First-principles data

We ran HSE06 on a H interstitial in InNbO$_4$ [P2/c, no. 13] (remark: further charges may be stable) and found that its 0–0 transition energy for hole capture starting from charge state 0 is 4.30 eV, its Franck–Condon shift for hole capture at charge 0 is 0.94 eV, its mean phonon energy ħω for hole capture at q = 0 is 84 meV, its lower-bound Huang-Rhys factor for capture of a hole by the defect with charge 0 is 11.1, its classical barrier ΔE$_b$ for non-radiative hole capture in the 0 charge state is 3.00 eV and its peak emission energy E$_{em}$ for hole capture at charge 0 (if radiative) is 3.36 eV.
We ran r2SCAN with HSE06 band edges on Dy on Ba's site in Ba2MgMoO6 [Fm-3m] (remark: further charges may be stable) and found that its 0–0 transition energy for hole capture starting from charge state 0 is 2.70 eV, its Franck–Condon shift for hole capture at charge 0 is 0.84 eV, its mean phonon energy ħω for hole capture at q = 0 is 74 meV, its lower-bound Huang-Rhys factor for capture of a hole by the defect with charge 0 is 11.4, its classical barrier ΔE$_b$ for non-radiative hole capture in the 0 charge state is 1.03 eV and its peak emission energy E$_{em}$ for hole capture at charge 0 (if radiative) is 1.86 eV.
We ran HSE06 on a N self-interstitial in cubic BN and found that its 0–0 transition energy for electron capture starting from charge state 0 is 2.46 eV, its d$_{FC}$ (electron capture, initial charge state 0) is 0.71 eV, its avg. phonon energy (e⁻ capture at q = 0) is 152 meV, its Huang–Rhys factor (lower bound) for electron capture in the 0 charge state is 4.7, its configuration-coordinate crossing-point barrier for electron capture by the 0 charge state is 1.08 eV and its PL peak position for radiative electron capture by the 0 charge state is 1.75 eV.
When Mg substituting for Ga in La$_3$ZnGaSe$_7$ [P6$_3$, no. 173] is calculated with r2SCAN+rVV10 with HSE06 band edges (remark: further charges may be stable), the 0–0 transition energy for electron capture starting from charge state 0 is 2.26 eV.